Within transition-state theory on optB88-vdW//r2SCAN+rVV10, the reaction Si2H6 → SiH3* + SiH3* on pristine Ge(100) with tilted dimers in a p(2×2) arrangement (surface cell area 1.28 nm², p = 10 Pa) (remark: r2SCAN+rVV10 missed its lab check on sticking probabilities; a higher saddle may lie on the way; a lower path may exist; an unconfirmed saddle; with estimated vibrations) is found to have a log10(k/s⁻¹) from the adsorbed state at 250 °C of 3.1. The reaction Mo(PhEt)2 → Mo(PhEt)* + PhEt (Mo(PhEt)2 = bis(ethylbenzene)molybdenum) on α-cristobalite SiO2(101) with 4.9 single silanols per nm² (1.63 nm² cell) was studied in ωB97M-V//r2SCAN+rVV10 (remark: not checked against measurements), where its ΔE, separated reactants → separated products equals 2.34 eV. Mo(CO)6 adsorbed on a full inhibitor layer of pyridine (bound by pyridine → C5H4N* + ½ H2; 4.5 per nm²) on clean TiN(100) (surface cell area 1.78 nm², p = 10 Pa) was studied in transition-state theory on r2SCAN+rVV10 (remark: not checked against measurements; its electronic state is in doubt; with estimated vibrations), where its log10 of the equilibrium fractional coverage by the intact molecule at 250 °C, ignoring reactions equals -9.0. The reaction Ta(NtBu)(NMe2)3 → C10H26N4Ta* + H* (by C-H scission; Ta(NtBu)(NMe2)3 = (tert-butylimido)tris(dimethylamido)tantalum) at a full inhibitor layer of (dimethylamino)trimethylsilane (bound by SiMe3(NMe2) → SiC5H14N* + ½ H2; 1.9 per nm²) on clean (0001) facet of Ru (surface cell area 1.57 nm², p = 10 Pa) was studied in transition-state theory on rev-vdW-DF2//r2SCAN+rVV10 (remark: not checked against measurements; an unconfirmed saddle; the inhibitors move aside, over an unknown barrier; with estimated vibrations), where its Arrhenius activation energy of the surface reaction starting from the adsorbed state at 250 °C equals 1.32 eV and its log10(k/s⁻¹) from the adsorbed state at 250 °C equals -3.9. Within HSE06-D3(BJ)//r2SCAN+rVV10, the reaction N-H* + Ru(C6H6)(chd) → N-Ru(chd)(C6H6·H)* (Ru(C6H6)(chd) = (benzene)(1,3-cyclohexadiene)ruthenium) on β-Si3N4(0001) with 6.0 OH and 6.0 NH per nm² (1.50 nm² cell) (remark: not checked against measurements; other bonds change too; the path runs on past a lower product; the slab has a lower form) is found to have a reaction energy before product desorption, relative to the separated reactants of 2.32 eV. Within transition-state theory on optB88-vdW//r2SCAN+rVV10, MoCl5 adsorbed on a full inhibitor layer of butylphosphonic acid (bound by BuPO3H2 → PC4H10O3* + ½ H2; 4.8 per nm²), less one molecule per cell, on clean (111) facet of Pt (surface cell area 1.67 nm², p = 10 Pa) (remark: not checked against measurements; the reference layer relaxed to a lower form; with estimated vibrations) is found to have a log10 of the equilibrium fractional coverage by the intact molecule at 400 °C, ignoring reactions of -1.7. Tetrakis(dimethylamido)hafnium adsorbed on a full inhibitor layer of (dimethylamino)trimethylsilane (bound by SiMe3(NMe2) + H* → SiC3H9* + C2H7N; 2.8 per nm²), less one molecule per cell, on hydroxyl-covered wurtzite ZnO(0001) (bridging OH coverage 5.6 nm⁻²) (A = 1.44 nm² per cell) was studied in rev-vdW-DF2//r2SCAN+rVV10 (remark: not checked against measurements; includes a rearrangement of the surface; the polar slab has an unscreened field), where its non-dissociative adsorption energy (negative if bound) equals -1.27 eV. Within transition-state theory on rev-vdW-DF2//r2SCAN+rVV10, bis(cyclopentadienyl)ruthenium adsorbed on clean (0001) facet of Co (surface cell area 0.84 nm², p = 10 Pa) (remark: this method missed its lab check on desorption; crowded by its periodic images; the adsorbed molecule has a nearly broken bond) is found to have a log10 of the equilibrium fractional coverage by the intact molecule at 250 °C, ignoring reactions of -0.1.